Simulation summary

compound, space group, case, method, remark, result
Ta3AlC2, "P6_3/mmc, #194", "point defect Hf_Ta (3-fold site), 1 in 24", DFT (r2SCAN), -, density of states N(E) averaged over approximately E_F ± 0.4 eV 0.223 states/eV per atom
NbV2C, Cmcm, -, TPSS, -, density of states N(E) averaged over approximately E_F ± 0.4 eV 0.522 states/eV per atom
ScHf2ZrN4, "P2/m, #10", "point defect S_N (next to 3 Hf, 1 Sc and 2 Zr), 1 in 16", DFT (PBEsol), -, density of states N(E) averaged over approximately E_F ± 0.4 eV 0.287 states/eV per atom
Rh2PtNi, P4/mmm, "Fe substituting for Pt, 1 in 8", DFT (PBEsol), -, density of states N(E) averaged over approximately E_F ± 0.4 eV 1.421 states/eV per atom; cell spin magnetic moment 15.63 Bohr magnetons; largest local spin magnetic moment μ_spin 2.744 Bohr magnetons
La4AgAl, P4/mmm, "neutral Ag-on-La antisite (next to 4 Ag, 1 Al and 9 La), 24-atom cell", DFT (PBEsol), -, density of states N(E) averaged over approximately E_F ± 0.4 eV 1.039 states/eV per atom
hexagonal Ti5Si3, -, "point defect Pt_Si, 1 in 12", hybrid DFT (HSE06), -, density of states N(E) averaged over approximately E_F ± 0.4 eV 0.467 states/eV per atom
Hf5NbIn2, "C2/m, #12", "point defect Sn_In, 1 in 8", DFT (PBEsol), doubtful: it relaxed to a cell whose proportions differ from the given one's by over 8%, density of states N(E) averaged over approximately E_F ± 0.4 eV 0.904 states/eV per atom
211 MAX phase Nb2AlC, -, "point defect Ca_Nb, 25% Ca", PBEsol+SOC, -, density of states N(E) averaged over approximately E_F ± 0.4 eV 0.550 states/eV per atom
VWIr2, "P4/mmm, #123", "point defect Ir_V^0, 32-atom cell", hybrid DFT (HSE06), -, density of states N(E) averaged over approximately E_F ± 0.4 eV 0.460 states/eV per atom
Cs2AgPbCl6, I4/m, "neutral Ag-on-Cl antisite, 40-atom cell", DFT (LDA), -, density of states N(E) averaged over approximately E_F ± 0.4 eV 0.158 states/eV per atom
luzonite Cu3AsS4, -, "point defect P_As, 1 in 4", hybrid DFT (HSE06), "doubtful: the average over energy may be far from the value at the Fermi level itself, and can even change the other way", density of states N(E) averaged over approximately E_F ± 0.4 eV 0.010 states/eV per atom
Zr3TiMoC5, "Cm, #8", -, hybrid DFT (HSE06), -, density of states N(E) averaged over approximately E_F ± 0.4 eV 0.173 states/eV per atom
PdCu2Se4, "Imma, #74", "point defect Va_Pd^0, 28-atom cell", DFT (LDA), -, density of states N(E) averaged over approximately E_F ± 0.4 eV 0.557 states/eV per atom
MgCu2SnTe4, "P-42m, #111", "point defect Va_Cu^0, 32-atom cell", BEEF-vdW, -, density of states N(E) averaged over approximately E_F ± 0.4 eV 0.417 states/eV per atom
Nb4W2Mo3, "P-3m1, #164", -, r²SCAN+D3(BJ)-ATM, "doubtful: the average over energy may be far from the value at the Fermi level itself, and can even change the other way", density of states N(E) averaged over approximately E_F ± 0.4 eV 0.550 states/eV per atom
Ca2Ru3O10, "C2/m, #12", -, GAM, -, density of states N(E) averaged over approximately E_F ± 0.4 eV 0.647 states/eV per atom
tetragonal GeP, I4mm, "neutral H interstitial, 32-atom cell", DFT (r2SCAN), -, density of states N(E) averaged over approximately E_F ± 0.4 eV 0.236 states/eV per atom
MgSc3Ru2, "P4/mmm, #123", -, optB86b-vdW, -, density of states N(E) averaged over approximately E_F ± 0.4 eV 0.590 states/eV per atom
BaAu2Sn, R-3m, "Cd substituting for Au, 1 in 16", HSE12s, -, density of states N(E) averaged over approximately E_F ± 0.4 eV 0.321 states/eV per atom
BaScB2O6, "R-3, #148", "point defect Sc_Ba^0, 40-atom cell", hybrid DFT (HSE06), -, density of states N(E) averaged over approximately E_F ± 0.4 eV 0.434 states/eV per atom
RhCo5Ni2, "Pmmn, #59", "point defect Va_Ni^0, 32-atom cell", hybrid DFT (HSE06), "doubtful: the cells may be in different spin or electronic states, so their differences needn't come from the stated change", density of states N(E) averaged over approximately E_F ± 0.4 eV 0.291 states/eV per atom; near-E_F spin polarization -33.38 %; cell spin magnetic moment 48.5 Bohr magnetons; largest local spin magnetic moment μ_spin 2.209 Bohr magnetons
Cr2Nb2C3Si, "P3m1, #156", -, DFT (r2SCAN), -, density of states N(E) averaged over approximately E_F ± 0.4 eV 0.424 states/eV per atom; near-E_F spin polarization 25.65 %; largest local spin magnetic moment μ_spin 2.192 Bohr magnetons
Na2PdNiO4, "P2/m, #10", -, BLYP, -, density of states N(E) averaged over approximately E_F ± 0.4 eV 0.322 states/eV per atom; near-E_F spin polarization 29.44 %; largest local spin magnetic moment μ_spin 1.457 Bohr magnetons
La6As2P3Se, "P-1, #2", -, r²SCAN+rVV10+SOC, -, density of states N(E) averaged over approximately E_F ± 0.4 eV 0.222 states/eV per atom
TaWRu6, P4/mmm, "neutral B interstitial, 32-atom cell", OFR2, -, density of states N(E) averaged over approximately E_F ± 0.4 eV 0.906 states/eV per atom
YRhAl5, "P4/mmm, #123", "point defect Cd_Al (12-fold site), 10% Cd", DFT (PBEsol), -, density of states N(E) averaged over approximately E_F ± 0.4 eV 0.288 states/eV per atom
RhSn2, "I4/mcm, #140", "point defect As_Sn, 25% As", hybrid DFT (HSE06), -, density of states N(E) averaged over approximately E_F ± 0.4 eV 0.360 states/eV per atom
Hf2Pt2Se3Te5, "Cm, #8", "point defect Sb_Te (site 4 of 5), 20% Sb", DFT (r2SCAN), -, density of states N(E) averaged over approximately E_F ± 0.4 eV 0.230 states/eV per atom
Ti2CoNi2Si4, P-3m1, "neutral Ni vacancy, 36-atom cell", DFT (r2SCAN), -, density of states N(E) averaged over approximately E_F ± 0.4 eV 0.473 states/eV per atom
La2CuGa4Al3, C222, "Si substituting for Ga (site 2 of 3), 1 in 12", r²SCAN+SOC, -, density of states N(E) averaged over approximately E_F ± 0.4 eV 0.290 states/eV per atom
Sc3Cu, "Immm, #71", -, hybrid DFT (HSE06), -, density of states N(E) averaged over approximately E_F ± 0.4 eV 0.796 states/eV per atom
CsCl-type RuSi, Pm-3m, -, DFT (LDA), -, density of states N(E) averaged over approximately E_F ± 0.4 eV 0.169 states/eV per atom